Compound	Symmetry	Case	Method	Remark	Result
intermetallic ScHfGa4	#216	-	r2SCAN meta-GGA	-	reflectance at 589 nm 61.05 %; refractive index at 589 nm 4.706; extinction coefficient at 589 nm 3.971; refractive index at 193 nm 0.996; extinction coefficient at 193 nm 2.794
intermetallic TaRu	#123	+0.5% biaxial strain in the (100) plane	r2SCAN meta-GGA	-	reflectance at 589 nm 49.58 %; refractive index at 589 nm 3.949; extinction coefficient at 589 nm 2.615; refractive index at 193 nm 1.440; extinction coefficient at 193 nm 3.296
TiRuCo2Si5 (titanium ruthenium cobalt silicide)	#156	-	GGA-PBEsol	-	reflectance at 589 nm 52.88 %; refractive index at 589 nm 3.731; extinction coefficient at 589 nm 3.047; refractive index at 193 nm 1.966; extinction coefficient at 193 nm 2.664
In3Ga2P5 (indium gallium phosphide)	#123	-	MS1	-	reflectance at 589 nm 57.14 %; refractive index at 589 nm 3.821; extinction coefficient at 589 nm 3.524; refractive index at 193 nm 0.754; extinction coefficient at 193 nm 2.364
Ta5AgIn4	P4/mmm	at 16 GPa	GGA-PBEsol	doubtful	reflectance at 589 nm 54.16 %; refractive index at 589 nm 2.472; extinction coefficient at 589 nm 3.085; extinction coefficient at 193 nm 2.434
intermetallic AuAgCo6In4	#156	-	r2SCAN meta-GGA	-	reflectance at 589 nm 46.08 %; refractive index at 589 nm 2.308; extinction coefficient at 589 nm 2.486; refractive index at 193 nm 1.267; extinction coefficient at 193 nm 2.136
Cu4Ge2Se3S3	#25	Pmm2 order with 50% unlike pairs	r2SCAN meta-GGA	-	reflectance at 589 nm 22.79 %; refractive index at 589 nm 2.224; extinction coefficient at 589 nm 1.062; refractive index at 193 nm 1.981; extinction coefficient at 193 nm 1.527
Pt4Ag3Sn	I4/mmm	+2.4% biaxial strain in the (110) plane, other dimensions held	GGA-PBEsol	-	reflectance at 589 nm 57.21 %; refractive index at 589 nm 2.671; extinction coefficient at 589 nm 3.390; refractive index at 193 nm 1.515; extinction coefficient at 193 nm 1.683